Simulation summary

Calculations on Mg_4/ZnO(101̄0) (wurtzite, bare surface) (energetically preferred 3D or upright adsorption geometry) with r2SCAN+rVV10 yield a shortest Mg-Mg internuclear distance in the cluster of 2.83 Å, a shortest distance to a surface O atom of 1.92 Å, a Σm_Hirshfeld over the cluster atoms (spin only) of 0.4 Bohr magnetons and an adhesion energy of the cluster to the support, without cluster relaxation energy (positive = attractive) of 6.74 eV.